| Crystal | Space group | System | Functional | n at 365 nm (for ħω < direct Eg) | Birefringence Δn at 365 nm for a photon energy below the direct gap |
|---|---|---|---|---|---|
| orthorhombic BiNbO4 | Pnna | gap: HSE06, wavelength: 365, thickness: 500 | r²SCAN with independent particles and HSE06's gap, at 365 nm | 2.49 | 0.051 |